DFT results

alpha-AlF3, neutral vacancy on the F sublattice (V(F)), 32-atom host supercell / PBEsol / net spin magnetization integrated over the cell 1 Bohr magnetons / highest spin moment of any atom 0.100 Bohr magnetons
monoclinic ordered Cd0.25Mg0.5Zn0.25Te (space group Pm) / PBEsol / relative permittivity εr (electronic contribution, averaged over directions) 6.959 / directionally averaged long-wavelength refractive index 2.638
cubic B3GaP4 (space group P-43m) / SevenNet-0 (machine-learned potential) / polycrystalline longitudinal sound velocity 6.865 km/s / aggregate shear-wave velocity VS 3.474 km/s / θD^el 486.6 K
TiIrSi2 (space group Pmc21), (010) surface, 4.6 Å film / PBEsol / specific surface energy 1.71 J/m2
bct Sn (space group I4/mmm), neutral interstitial C (C(i)), relative to the pure elements, supercell of 32 atoms / PET-MAD-S 1.6 (machine-learned potential) / formation enthalpy 2.37 eV
tetragonal PbSeSn4Te4 (space group I4mm), (100) surface, slab thickness = 6.8 Å / PBE / calculated band gap Eg 0.25 eV
tetragonal calcium lead molybdenum oxide (CaPbMo2O8) (space group I-4), neutral Ca-on-Mo antisite defect (Ca(Mo)) (site 2 of 2), 24-atom host supercell / HSE06@PBE / calculated widest DOS gap near the Fermi level EF 3.084 eV / calculated energy separation between the highest filled and lowest empty states 3.084 eV
tetragonal zirconium niobium oxide (ZrNbO4) (space group P-4m2), neutral vacancy on the O sublattice (V(O)) (next to 2 Nb), 24-atom host supercell / PBE / DOS near EF (about ±0.4 eV) 0.345 states/eV per atom
orthorhombic FePdNi intermetallic (space group Imm2), (010) surface, slab thickness = 5.3 Å / PBEsol / specific surface energy 2.44 J/m2
AlNbO4 (space group Pbcn), (010) surface, 5.6 Å film / PBE / CBM depth below vacuum 3.56 eV
tetragonal copper tin oxide (CuSnO2) (space group P4mm), sheet, 3-layer / LDA / DOS near EF (about ±0.2 eV) 0.341 states/eV per atom
rhombohedral ordered In0.5Ga0.5S0.5Se0.5 (space group R3m), sheet, 2-layer / PBE0@PBE / calculated band gap Eg 2.63 eV
monoclinic ordered Sn0.5Si0.25Ge0.25O2 (space group Pm) / PBEsol / average volume per atom 10.4 Å³ per atom
In2Al2PAs3 (space group Cm), (010) surface, 4.1 Å film / HSE06@PBE / calculated band gap Eg 2.44 eV
trigonal TiW2 intermetallic (space group P-3m1) / MACE-MPA-0 (machine-learned potential) / average volume per atom 16.1 Å³ per atom
monoclinic C3Ge2Si4Sn (space group Cm) / PET-OMAD-S (machine-learned potential) / compression modulus 126 GPa